Compound & Space group & System & Theory & Remark & Result \\
\hline
Mg(H₂PO₄)₂·2H₂O & P2₁/c & conduction electrons & HSE06 with spin–orbit coupling & - & absolute Seebeck coefficient S(T = 300 K) at doping level N = 1e+18 cm⁻³ -404 uV/K; absolute Seebeck coefficient S(T = 300 K) at doping level N = 1e+19 cm⁻³ -213 uV/K; absolute Seebeck coefficient S(T = 300 K) at doping level N = 1e+20 cm⁻³ -67 uV/K \\
La2PtO4 & Cmce & electrons & r2SCAN with spin–orbit coupling & The undoped crystal's own electrons and holes change the coefficient by 10 μV/K or more up to 10¹⁸ per cm³ at 600 K and up to 10¹⁹ at 900 K, and the second set's often at heavier doping and lower temperature too. Those values hang on the gap, and on giving electrons and holes the same relaxation time. r2SCAN usually makes a gap too narrow. HSE06 gives these bands a gap of 1.76 eV & absolute Seebeck coefficient S(T = 300 K) at doping level N = 1e+18 cm⁻³ -666 uV/K; absolute Seebeck coefficient S(T = 300 K) at doping level N = 1e+19 cm⁻³ -467 uV/K; absolute Seebeck coefficient S(T = 300 K) at doping level N = 1e+20 cm⁻³ -267 uV/K; absolute Seebeck coefficient S(T = 300 K) at doping level N = 1e+21 cm⁻³ -62 uV/K \\
beta-SrGeP₂O₈ & - & conduction electrons & r2SCAN with spin–orbit coupling & - & absolute Seebeck coefficient S(T = 300 K) at doping level N = 1e+18 cm⁻³ -440 uV/K; absolute Seebeck coefficient S(T = 300 K) at doping level N = 1e+19 cm⁻³ -248 uV/K; absolute Seebeck coefficient S(T = 300 K) at doping level N = 1e+20 cm⁻³ -96 uV/K; absolute Seebeck coefficient S(T = 300 K) at doping level N = 1e+21 cm⁻³ -54 uV/K \\
C₆H₄CdN₄S₂ & P2₁/m & conduction electrons & r2SCAN with spin–orbit coupling & The electrons are so heavy that they may hop rather than move in bands, which the calculation assumes & absolute Seebeck coefficient S(T = 300 K) at doping level N = 1e+18 cm⁻³ -714 uV/K; absolute Seebeck coefficient S(T = 300 K) at doping level N = 1e+19 cm⁻³ -516 uV/K; absolute Seebeck coefficient S(T = 300 K) at doping level N = 1e+20 cm⁻³ -318 uV/K; absolute Seebeck coefficient S(T = 300 K) at doping level N = 1e+21 cm⁻³ -124 uV/K \\
SnIn₂CdAs₄ & I4̄2m & hole carriers & HSE06 with spin–orbit coupling & - & absolute Seebeck coefficient S(T = 300 K) at doping level N = 1e+18 cm⁻³ 414 uV/K; absolute Seebeck coefficient S(T = 300 K) at doping level N = 1e+19 cm⁻³ 233 uV/K; absolute Seebeck coefficient S(T = 300 K) at doping level N = 1e+20 cm⁻³ 94 uV/K; absolute Seebeck coefficient S(T = 300 K) at doping level N = 1e+21 cm⁻³ 38 uV/K \\
Hg2OCl & C2/c & holes & r2SCAN with spin–orbit coupling & - & absolute Seebeck coefficient S(T = 300 K) at doping level N = 1e+18 cm⁻³ 615 uV/K; absolute Seebeck coefficient S(T = 300 K) at doping level N = 1e+19 cm⁻³ 418 uV/K; absolute Seebeck coefficient S(T = 300 K) at doping level N = 1e+20 cm⁻³ 233 uV/K; absolute Seebeck coefficient S(T = 300 K) at doping level N = 1e+21 cm⁻³ 90 uV/K \\
Sr₃BaSi₂ & Pmc2₁ & conduction electrons & HSE06 with spin–orbit coupling & - & absolute Seebeck coefficient S(T = 300 K) at doping level N = 1e+18 cm⁻³ -328 uV/K; absolute Seebeck coefficient S(T = 300 K) at doping level N = 1e+19 cm⁻³ -150 uV/K; absolute Seebeck coefficient S(T = 300 K) at doping level N = 1e+20 cm⁻³ -45 uV/K \\
Ti₆Ba₂O₁₁N₂ & Cm & hole carriers & r2SCAN with spin–orbit coupling & - & absolute Seebeck coefficient S(T = 300 K) at doping level N = 1e+18 cm⁻³ 699 uV/K; absolute Seebeck coefficient S(T = 300 K) at doping level N = 1e+19 cm⁻³ 501 uV/K; absolute Seebeck coefficient S(T = 300 K) at doping level N = 1e+20 cm⁻³ 301 uV/K; absolute Seebeck coefficient S(T = 300 K) at doping level N = 1e+21 cm⁻³ 96 uV/K \\
C₃H₁₁AlOSi & C2/c & conduction electrons & r2SCAN with spin–orbit coupling & - & absolute Seebeck coefficient S(T = 300 K) at doping level N = 1e+18 cm⁻³ -505 uV/K; absolute Seebeck coefficient S(T = 300 K) at doping level N = 1e+19 cm⁻³ -309 uV/K; absolute Seebeck coefficient S(T = 300 K) at doping level N = 1e+20 cm⁻³ -135 uV/K; absolute Seebeck coefficient S(T = 300 K) at doping level N = 1e+21 cm⁻³ -26 uV/K \\
Ni₄TiHf₂Sb₄ & I4̄2m & conduction electrons & HSE06 with spin–orbit coupling & - & absolute Seebeck coefficient S(T = 300 K) at doping level N = 1e+18 cm⁻³ -551 uV/K; absolute Seebeck coefficient S(T = 300 K) at doping level N = 1e+19 cm⁻³ -354 uV/K; absolute Seebeck coefficient S(T = 300 K) at doping level N = 1e+20 cm⁻³ -168 uV/K; absolute Seebeck coefficient S(T = 300 K) at doping level N = 1e+21 cm⁻³ -53 uV/K \\
HfZr2N4 & Cmcm & electrons & HSE06 with spin–orbit coupling & - & absolute Seebeck coefficient S(T = 300 K) at doping level N = 1e+18 cm⁻³ -452 uV/K; absolute Seebeck coefficient S(T = 300 K) at doping level N = 1e+19 cm⁻³ -259 uV/K; absolute Seebeck coefficient S(T = 300 K) at doping level N = 1e+20 cm⁻³ -98 uV/K; absolute Seebeck coefficient S(T = 300 K) at doping level N = 1e+21 cm⁻³ -22 uV/K \\
ZnCdO₂ & Pmn2₁ & hole carriers & HSE06 with spin–orbit coupling & - & absolute Seebeck coefficient S(T = 300 K) at doping level N = 1e+18 cm⁻³ 657 uV/K; absolute Seebeck coefficient S(T = 300 K) at doping level N = 1e+19 cm⁻³ 460 uV/K; absolute Seebeck coefficient S(T = 300 K) at doping level N = 1e+20 cm⁻³ 270 uV/K; absolute Seebeck coefficient S(T = 300 K) at doping level N = 1e+21 cm⁻³ 108 uV/K \\
Ti₂CaO₅ & Pbam & conduction electrons & HSE06 with spin–orbit coupling & - & absolute Seebeck coefficient S(T = 300 K) at doping level N = 1e+18 cm⁻³ -653 uV/K; absolute Seebeck coefficient S(T = 300 K) at doping level N = 1e+19 cm⁻³ -456 uV/K; absolute Seebeck coefficient S(T = 300 K) at doping level N = 1e+20 cm⁻³ -268 uV/K; absolute Seebeck coefficient S(T = 300 K) at doping level N = 1e+21 cm⁻³ -114 uV/K \\
Ag₃SF & R3 & conduction electrons & r2SCAN with spin–orbit coupling & The undoped crystal's own electrons and holes change the coefficient by 10 μV/K or more up to 10¹⁹ per cm³ at 900 K, and the second set's often at heavier doping and lower temperature too. Those values hang on the gap, and on giving electrons and holes the same relaxation time. r2SCAN usually makes a gap too narrow. HSE06 gives these bands a gap of 1.43 eV & absolute Seebeck coefficient S(T = 300 K) at doping level N = 1e+18 cm⁻³ -342 uV/K; absolute Seebeck coefficient S(T = 300 K) at doping level N = 1e+19 cm⁻³ -159 uV/K; absolute Seebeck coefficient S(T = 300 K) at doping level N = 1e+20 cm⁻³ -47 uV/K \\
WMoO6 & R3m & electrons & r2SCAN with spin–orbit coupling & - & absolute Seebeck coefficient S(T = 300 K) at doping level N = 1e+18 cm⁻³ -614 uV/K; absolute Seebeck coefficient S(T = 300 K) at doping level N = 1e+19 cm⁻³ -416 uV/K; absolute Seebeck coefficient S(T = 300 K) at doping level N = 1e+20 cm⁻³ -218 uV/K; absolute Seebeck coefficient S(T = 300 K) at doping level N = 1e+21 cm⁻³ -72 uV/K \\
BeZn₃Te₄ & P4̄3m & conduction electrons & HSE06 with spin–orbit coupling & - & absolute Seebeck coefficient S(T = 300 K) at doping level N = 1e+18 cm⁻³ -472 uV/K; absolute Seebeck coefficient S(T = 300 K) at doping level N = 1e+19 cm⁻³ -283 uV/K; absolute Seebeck coefficient S(T = 300 K) at doping level N = 1e+20 cm⁻³ -134 uV/K; absolute Seebeck coefficient S(T = 300 K) at doping level N = 1e+21 cm⁻³ -55 uV/K \\
Sr2ScO3F & P4/nmm & electrons & r2SCAN with spin–orbit coupling & - & absolute Seebeck coefficient S(T = 300 K) at doping level N = 1e+18 cm⁻³ -404 uV/K; absolute Seebeck coefficient S(T = 300 K) at doping level N = 1e+19 cm⁻³ -214 uV/K; absolute Seebeck coefficient S(T = 300 K) at doping level N = 1e+20 cm⁻³ -69 uV/K \\
Ga₃ZnON₃ & P1 & conduction electrons & r2SCAN with spin–orbit coupling & - & absolute Seebeck coefficient S(T = 300 K) at doping level N = 1e+18 cm⁻³ -280 uV/K; absolute Seebeck coefficient S(T = 300 K) at doping level N = 1e+19 cm⁻³ -111 uV/K; absolute Seebeck coefficient S(T = 300 K) at doping level N = 1e+20 cm⁻³ -30 uV/K \\
CuYS₂ & Pnma & conduction electrons & r2SCAN with spin–orbit coupling & - & absolute Seebeck coefficient S(T = 300 K) at doping level N = 1e+18 cm⁻³ -612 uV/K; absolute Seebeck coefficient S(T = 300 K) at doping level N = 1e+19 cm⁻³ -414 uV/K; absolute Seebeck coefficient S(T = 300 K) at doping level N = 1e+20 cm⁻³ -219 uV/K; absolute Seebeck coefficient S(T = 300 K) at doping level N = 1e+21 cm⁻³ -60 uV/K \\
SnPdS & Pca2₁ & hole carriers & r2SCAN with spin–orbit coupling & The undoped crystal's own electrons and holes change the coefficient by 10 μV/K or more up to 10¹⁹ per cm³ at 300 K, up to 10²⁰ at 600 K and up to 10²⁰ at 900 K, and the second set's often at heavier doping and lower temperature too. Those values, of which some even have their sign reversed, hang on the gap, and on giving electrons and holes the same relaxation time. r2SCAN usually makes a gap too narrow. HSE06 gives these bands a gap of 0.33 eV & absolute Seebeck coefficient S(T = 300 K) at doping level N = 1e+18 cm⁻³ 122 uV/K; absolute Seebeck coefficient S(T = 300 K) at doping level N = 1e+19 cm⁻³ 352 uV/K; absolute Seebeck coefficient S(T = 300 K) at doping level N = 1e+20 cm⁻³ 191 uV/K; absolute Seebeck coefficient S(T = 300 K) at doping level N = 1e+21 cm⁻³ 61 uV/K \\
Cu₃AsO₄ & P4̄3m & conduction electrons & HSE06 with spin–orbit coupling & - & absolute Seebeck coefficient S(T = 300 K) at doping level N = 1e+18 cm⁻³ -358 uV/K; absolute Seebeck coefficient S(T = 300 K) at doping level N = 1e+19 cm⁻³ -174 uV/K; absolute Seebeck coefficient S(T = 300 K) at doping level N = 1e+20 cm⁻³ -50 uV/K \\
HgMgTe₂ & R3m & conduction electrons & HSE06 with spin–orbit coupling & - & absolute Seebeck coefficient S(T = 300 K) at doping level N = 1e+18 cm⁻³ -180 uV/K; absolute Seebeck coefficient S(T = 300 K) at doping level N = 1e+19 cm⁻³ -58 uV/K \\
B20 AlPt & - & hole carriers & r2SCAN with spin–orbit coupling & The undoped crystal's own electrons and holes change the coefficient by 10 μV/K or more up to 10²¹ per cm³ at 300 K, up to 10²¹ at 600 K and up to 10²¹ at 900 K, and the second set's often at heavier doping and lower temperature too. Those values hang on the overlap, and on giving electrons and holes the same relaxation time. HSE06 gives these bands no gap & absolute Seebeck coefficient S(T = 300 K) at doping level N = 1e+18 cm⁻³ 20 uV/K; absolute Seebeck coefficient S(T = 300 K) at doping level N = 1e+19 cm⁻³ 20 uV/K; absolute Seebeck coefficient S(T = 300 K) at doping level N = 1e+20 cm⁻³ 21 uV/K; absolute Seebeck coefficient S(T = 300 K) at doping level N = 1e+21 cm⁻³ 26 uV/K \\
MoW₂S₆ & P3m1 & hole carriers & HSE06 with spin–orbit coupling & - & absolute Seebeck coefficient S(T = 300 K) at doping level N = 1e+18 cm⁻³ 456 uV/K; absolute Seebeck coefficient S(T = 300 K) at doping level N = 1e+19 cm⁻³ 261 uV/K; absolute Seebeck coefficient S(T = 300 K) at doping level N = 1e+20 cm⁻³ 89 uV/K; absolute Seebeck coefficient S(T = 300 K) at doping level N = 1e+21 cm⁻³ 33 uV/K \\